Simulation summary

r2SCAN predicts that PbRbSbO4 (P2_1/m, no. 11) has a hole effective mass along the b axis of 5.1 m_0, a hole mass 3° off [10−1] of 21 m_0 and a hole mass 8° off [101] of 32 m_0.
r²SCAN+rVV10 predicts that indium tin sulfide (In2Sn2S5) (C2/m, no. 12) has a hole mass 14° off [10−1] of 0.14 m_0, a hole effective mass at 34 degrees from the direction perpendicular to the ab plane of 0.34 m_0 and a hole effective mass along the b axis of 1.0 m_0.
r2SCAN gives RbNaB2F8 (R-3m, no. 166) a m* of holes parallel to the (001) plane of 15 m_0 and a hole effective mass along c of 14 m_0.
r²SCAN+rVV10 gives beta-Cu2HgI4 (I-42m) a m* of holes parallel to the (001) plane of 0.99 m_0 and a hole effective mass along c of 1.3 m_0.
r2SCAN gives AgGaO5S (C2/c, no. 15) a hole effective mass along the b axis of 2.8 m_0, a hole mass 7° off [10−1] of 6.6 m_0 and a hole mass 5° off [101] of 12 m_0.
r²SCAN+rVV10 gives Pu2BrCl8 (P-1, no. 2) an effective mass of holes in the [110] direction of 5.2 m_0 and a hole mass 12° off [1−10] of 11 m_0.
r²SCAN+rVV10 gives C7H4Ag3O5P (P2_1/c, no. 14) an a-axis hole effective mass of 2.0 m_0, a hole effective mass along the b axis of 11 m_0 and a mh* (⊥ ab plane) of 13 m_0.
r2SCAN predicts that lead thulium sulfide (PbTm2S4) (Pnma, no. 62) has a hole effective mass along the b axis of 1.2 m_0, a hole effective mass along c of 1.4 m_0 and an a-axis hole effective mass of 2.5 m_0.